DFT results

When LaIr2Ge2 (space group P4/nmm) (r2SCAN structure) is calculated with HSE06, the ρλ along the a axis at constant λ is 12.2 ×10⁻¹⁶ Ω m², the product of bulk resistivity and electron mean free path for current along c, with constant mean free path is 55.7 ×10⁻¹⁶ Ω m² and the ρλ (constant λ, from direction-averaged σ) is 16.5 ×10⁻¹⁶ Ω m². We ran r2SCAN on Bi7Cu4S12 (space group C2/m, monoclinic) (r2SCAN structure, axes b < c < a) and found that its ρλ (constant λ, from direction-averaged σ) is 79.4 ×10⁻¹⁶ Ω m².